Computed values

We ran DD-r2SCAN + one-dimensional multiphonon theory with HSE06 coupling on Al on Si's site in α-quartz SiO2 [P3221] (net spin 2 μB at charge +1 and 1 μB at charge 0) (remark: the carrier changes its orbital on the way; from an extrapolated curve; such values missed their lab check badly, and real capture can be far faster) and found that its direct multiphonon capture cross-section at 300 K (hole capture at charge 0) is 8.5e-15 cm². We ran r²SCAN on a Zn atom (bonded to 4 O; 2.13 Å from the defect) at an O vacancy holding one H (charge -1; as H on metal; the missing O was bonded to 1 Ga and 3 Zn; nearest metals Ga at 1.7 Å, Zn at 1.8 Å, Zn at 2.1 Å, Ga at 3.7 Å and In at 3.7 Å) in InGaZnO4 in a low-density amorphous state at 4.75 g/cm³ (remark: not checked against measurements; a learned potential made the glass; it may ionize in a larger cell; metals trap two of the electrons, and in HSE06 such forms are almost never as stable as charge +1; without the cell's charged background, about 0.2 eV higher per unit of positive charge; with the core hole its sign may differ) and found that its initial-state Zn 1s binding-energy shift (relative to its element's mean in the defect-free film) is -0.27 eV and its initial-state Zn 1s binding-energy shift (relative to the same atom without the defect) is -0.09 eV. We ran optB88-vdW//rev-vdW-DF2 on CH3CH2OH* + I* → CH3CH2O* + HI* on Cu(111) (remark: not checked against measurements) and found that its reaction energy (each species adsorbed separately) is 1.46 eV. We ran r2SCAN on r2SCAN+rVV10 geometries on an O atom (in HO2; bonded to H and O, and to Ru of the surface) of reacted O2 (turned into HO2 (with H from the slab, on Ru)) on Ru(0001), with a full layer of H in fcc hollows (coverage 0.99 per nm²) (remark: other products may be lower) and found that its Bader charge of O (ground state) is -0.70 e, its Bader charge of O (with the core hole, counting its charge) is -0.59 e and its adsorbate's gain of Bader electrons with the core hole (which overstates the charge transfer) is 0.79.